First-principles data

Q: What does PBEsol ΔSCF on r2SCAN+rVV10 geometries give for an O atom (in CHO2; bonded to C, and to Zr of the surface; one of 2 alike) of reacted HCOOH (split into CHO2 (on Zr) and H (on O)) on (-111)-oriented monoclinic ZrO<sub>2</sub> after surface hydroxylation (4.5 × 10¹⁴ OH/cm² in bridging sites) (surface coverage 0.75 nm⁻²) (remark: not checked against measurements; other products may be lower)?
A: The core-level O 1s binding-energy shift (relative to O bonded to C in gaseous HCOOH) is -1.79 eV.

Task: estimate the detailed balance with unit sticking on rev-vdW-DF2 result for SiClF<sub>3</sub> on the Si-terminated (110) surface of Mo<sub>5</sub>Si<sub>3</sub> (remark: this method missed its lab check on binding energies).
Answer: log10 of the desorption rate constant in s⁻¹ (200 °C) 13.3, log10 of the desorption rate constant in s⁻¹ (300 °C) 13.6 and log10 of the desorption rate constant in s⁻¹ (400 °C) 13.8

Task: estimate the transition-state theory on HSE06-D3(BJ)//r2SCAN+rVV10 result for the reaction [C4H12NSi]* + Ru(PhEt)(Et-chd) → [C4H12NSi]Ru(PhEt)* + Et-chd (Ru(PhEt)(Et-chd) = (1-ethyl-1,4-cyclohexadiene)(ethylbenzene)ruthenium) at a full inhibitor layer of bis(dimethylamino)dimethylsilane (bound by SiMe2(NMe2)2 + H* → SiC4H12N* + C2H7N; 2.1 per nm²) on amorphous SiO<sub>2</sub> film surface with an areal OH density of 4.1/nm² (1.45 nm² supercell, gas pressure 10 Pa) (remark: not checked against measurements; a spectator ligand has slipped on or left its metal; from a constrained structure, not a true saddle; one patch of a glass that a learned potential made; the separated products may be too high; the slab has a lower form; the true top may be higher; with estimated vibrations).
Answer: log10 of the net rate per site in s⁻¹, ignoring competing reactions (150 °C) -35.9, log10 of the net rate per site in s⁻¹, ignoring competing reactions (250 °C) -29.4 and log10 of the net rate per site in s⁻¹, ignoring competing reactions (350 °C) -25.1

Q: What does GGA-PBEsol give for w-AlN with 16.7% In on the cation sublattice, ordered as complete columns parallel to c (Al<sub>40</sub>In<sub>8</sub>N<sub>48</sub> cell relaxed to zero stress, P reversal in 48 f.u., lowest-energy path obtained with no constraints imposed) (remark: not checked against measurements)?
A: The switching barrier is 95.4 meV per formula unit.

Task: estimate the ωB97M-V//PBE0-D3(BJ) result for the gas-phase reaction Ba(dmap)2 + H2O → Ba(OH)(dmap) + Hdmap (dmap: 1-dimethylamino-2-propoxo) (remark: not checked against measurements; the saddle lies below the separated products; the reactants first form a complex; the barrier from the reactants' complex may be much higher).
Answer: activation enthalpy at 298 K (one step, from separated reactants) -75.9 kJ/mol, Gibbs energy of activation at 298 K and 1 bar (one step, from separated reactants) -32 kJ/mol, Gibbs energy of activation at 500 K and 1 bar (one step, from separated reactants) -1 kJ/mol and Gibbs energy of activation at 700 K and 1 bar (one step, from separated reactants) 29 kJ/mol

Q: What does r2SCAN on PBEsol geometries give for Hf lattice sites left vacant at random in Hf-Al compound HfAl (Cmcm) (Hf-site fraction 12%, overall site fraction 6.2/100)?
A: The rough share of the projected density of states at the Fermi level (on Hf) is 91 % and the rough share of the projected density of states at the Fermi level (on Al) is 9 %.

Q: What does DFT-LDA give for calcium- and vanadium-codoped wurtzite AlN, with 33.3% and 16.7% of cation sites occupied, respectively (cell and ions relaxed to zero stress, one Al<sub>24</sub>Ca<sub>16</sub>V<sub>8</sub>N<sub>48</sub> SQS cell, single ferroelectric domain) (remark: not checked against measurements)?
A: The piezoelectric constant e33 is 0.93 C/m², the piezoelectric constant e31 is -0.74 C/m², the piezoelectric constant e15 is -0.49 C/m² and the piezoelectric constant e31,f of a clamped film is -1.21 C/m².

Task: estimate the r²SCAN result for scandium replacing aluminum (Sc<sub>Al</sub>) in α-Al<sub>2</sub>O<sub>3</sub> (R-3c).
Answer: Bader charge of the Sc atom (defect charge 0) 2.08 e and Bader charge of the Sc atom (defect charge -1) 1.56 e

Q: What does ωB97X-D3(BJ) give for gaseous Zn(OSiH3)⁻ (singlet, anion of: (siloxo)zinc)?
A: The zero-point energy is 0.751 eV, the lowest harmonic wavenumber is 33 cm-1 and the highest harmonic wavenumber is 2126 cm-1.

Q: What does optB88-vdW//rev-vdW-DF2 give for CO2 adsorbed on Si-terminated ZrSi2(021) (axes c < a < b) (remark: the same calculation in rev-vdW-DF2 missed its lab check)?
A: The adsorption energy (negative if bound) is -0.81 eV and the formation energy (against H2O(g), CH4(g) and H2(g)) is 1.07 eV.

Q: What does RPBE + Boltzmann transport with electron-phonon scattering give for the Pd-Bi compound PdBi (P6<sub>3</sub>/mmc) (remark: the same calculation in r2SCAN missed its lab check on Hall coefficients for a constant mean free path)?
A: The ordinary weak-field Hall coefficient at 295 K (negative if electron-like) (field along a) is -1.10 ×10⁻¹⁰ m³/C, the ordinary weak-field Hall coefficient at 295 K (negative if electron-like) (field along c) is -2.03 ×10⁻¹⁰ m³/C, the ordinary weak-field Hall coefficient at 295 K (negative if electron-like) (averaged over directions) is -1.41 ×10⁻¹⁰ m³/C and the phonon-limited Hall mobility at 295 K (from the means over directions) is 11 cm²/(V s).

Q: What does optB88-vdW//r2SCAN+rVV10 give for the reaction [C4H10O3P]H* + Hf(NMe2)4 → [C4H10O3P]Hf(NMe2)3* + HNMe2 (Hf(NMe2)4 = tetrakis(dimethylamido)hafnium) at a full inhibitor layer of butylphosphonic acid (bound by BuPO3H2 + OH* → PC4H10O3* + H2O; 3.3 per nm²) on amorphous HfO<sub>2</sub> film surface with an areal OH density of 6.7/nm² (A = 1.19 nm² per cell) (remark: not checked against measurements; one patch of a glass that a learned potential made)?
A: The reaction energy (from the separated reactants to the adsorbed products) is -1.46 eV.